crystal & case & method & transition-state energy relative to the gas-phase reactant [eV] & ΔEa,app (covered − clean), with gas-phase reference states [eV] \\
\hline
reaction Ir(acac)(CO)2* → Ir(CH3C(O)CC(CH3)O)(CO)2* + H* on Ir(111) precovered with 2.5 acac per nm² & 1.61 nm² cell, acac: acetylacetonate & RPBE//rev-vdW-DF2 & 3.72 & 3.15 \\